Computed values

| crystal | space group | method | remark | result |
|---|---|---|---|---|
| R-3 SbI3(01-12) on Pnma YCuS2(101) | - | r²SCAN+rVV10 | - | work of separation 0.496 J/m²; shortest distance across 2.50 Å; interface dipole -0.509 eV |
| Fm-3m Cs2TeBr6(100)/P-4m2 InGaP2(001) [zincblende (100)] | - | r²SCAN+rVV10 | - | work of separation 0.255 J/m²; shortest distance across 2.60 Å; interface dipole -1.51 eV |
| Pm-3m FeRh(100)/Fd-3m MgRh2O4(100) | - | r²SCAN+rVV10 | this method failed a lab check: work of separation | work of separation 4.14 J/m² |
| Pca2_1 ZrO2(210) grown on Pmc2_1 ScAlN2(100) [wurtzite (11-20)], lattice match 3 | - | r²SCAN+rVV10 with HSE06 band edges | - | valence offset (film less substrate) -1.41 eV; conduction offset (film less substrate) -0.118 eV |
| Pm-3m HfRu(100)/F-43m ScPtSb(100), lattice match 3 | - | r²SCAN+rVV10 | this method failed a lab check: work of separation | work of separation 2.91 J/m² |
| Fm-3m KF(100)/Cmce BaSiN2(010) | - | r²SCAN+rVV10 | - | work of separation 0.461 J/m²; shortest distance across 2.71 Å; interface dipole 0.00551 eV |
| bilayer with HfSeS on top of WSeS | - | r²SCAN+rVV10 | - | binding energy 15.5 meV/Å²; spacing 3.37 Å; interface dipole 0.00734 eV |
| C3FLa2NaO9 | #187 | HSE06 hybrid DFT | - | calculated band gap 6.01 eV |